Simulation summary

[HSE06-D3(BJ)//r2SCAN+rVV10] α-quartz SiO2(0001) with a geminal silanol density of 9.7 nm⁻², etch step (*O)SiF3 + H(g) → *OH + SiF3(g) (H• breaking the last Si-O back bond, from the O side; once the site has reacted with 1 HF), lateral cell size: 1.44 nm² (remark: not checked against measurements): reaction energy (from the separated reactants to the separated products) = 0.71 eV
[r2SCAN+rVV10] a-Si3N4 surface model with 4.3 NH2 sites and 4.3 NH sites per nm², etch step (*N)2SiF2 + HF(g) → (*N)SiF3 + *NH (HF breaking the Si-N back bond, with a neighbouring group of the surface as the proton's relay; once the site has reacted with 1 HF), cleavage of the 1.73 Å bond of the Si initially coordinated by F at 1.59 and 1.60 Å and N at 1.72 and 1.73 Å, cell area 1.16 nm² (remark: one patch of a glass that a learned potential made; one site of one small amorphous model; the surface is metastable, as it has a lower form): zero-point correction to the activation barrier (from the adsorbed state) = -0.05 eV, zero-point correction to the transition-state energy (relative to the separated reactants) = 0.02 eV, zero-point correction to the adsorption energy before reaction = 0.07 eV
[ωB97X-D3(BJ)] the gas-phase silylation HfF4 + SiH2Cl2 → Hf(SiHCl2)F3 + HF (remark: an atom bridges the metal and another atom in the product): Hf-Si distance (new bond in the first product) = 2.67 Å, Hf-Si Mayer bond order (new bond in the first product) = 0.74, Hirshfeld charge on the Hf in the first product = 0.80 e
[RPBE//rev-vdW-DF2] dissociation of adsorbed N2H4 into 2 adsorbed NH2 on Ir(111) with 2.9 preadsorbed PF3 per nm², periodic surface cell of 1.03 square nanometres (remark: the barrier may be too low, as DFT didn't follow the whole path; any barrier to entering the layer is left out): energy of the transition state relative to the gas-phase reactant = -0.44 eV